Computed values

According to r2SCAN + T-matrix and Boltzmann transport, a Ni substitutional on Ga in monoclinic gallium oxide (q = +1 defect on the Ga(oct) site, excl. free-carrier scattering, directional avg.) (remark: this method missed its lab check on dopants that give free carriers; the defect's scattering is probably a little low; the change in the bonds probably reaches beyond the atoms calculated) has a lattice thermal conductivity at 300 K (1e17 defects/cm³) of 18.7 W/(m K), a lattice thermal conductivity at 300 K (1e18 defects/cm³) of 18.7 W/(m K), a lattice thermal conductivity at 300 K (1e19 defects/cm³) of 18.6 W/(m K), a lattice thermal conductivity at 300 K (1e20 defects/cm³) of 17.5 W/(m K) and a lattice thermal conductivity at 300 K (1e21 defects/cm³) of 12.7 W/(m K).
According to r2SCAN, Na migration by the interstitial mechanism in ZrB2 (P6/mmm) has a Bader charge of Na (in the lowest state) of 0.67 e, a magnetic moment of Na (in the lowest state) of 0 μB, a relaxation volume (in the lowest state) of 16.5 Å³, a shortest Na-B distance (in the lowest state) of 2.07 Å and a shortest Na-Zr distance (in the lowest state) of 2.15 Å.